Simulation summary

At the PET-MAD-S 1.6 (machine-learned potential) level, Cs4SeTe [P4/mmm] shows a formation energy from the elements of -1.3 eV atom⁻¹.

At the DFT-PBEsol level, Au3GeBi2 [I4/mmm] shows a formation energy from the elements of 0.1 eV atom⁻¹.